DFT results

- wurtzite GaN in P63mc, Ge on Ga's site next to Mn on Ga's site, charge +1, spin 2, about C1 symmetry, nucleus: Ga with 4 N at 1.93 to 1.95 Å, 3.21 Å from the atom with the most spin: HSE (remark: the isotropic part lacks core polarization) ⁶⁹Ga isotropic hyperfine coupling 14.9 MHz, dipolar hyperfine coupling T(⁶⁹Ga) (A∥ = A_iso + 2T) 1.03 MHz
- monoclinic Ga₂O₃, C_O-C_O complex, charge +1, spin 1/2, on the O site with 3 Ga at a mean 1.91 Å and the O site with 3 Ga at a mean 1.91 Å, about Ci symmetry, nucleus: Ga with 3 O at 1.81 to 1.87 Å and 1 C at 1.97 Å, 1.97 Å from the atom with the most spin, mean of 2 alike: DD-PBE0 on HSE06 geometries (remark: the isotropic part lacks core polarization) ⁶⁹Ga isotropic hyperfine coupling 687 MHz, dipolar hyperfine coupling T(⁶⁹Ga) (A∥ = A_iso + 2T) 36.5 MHz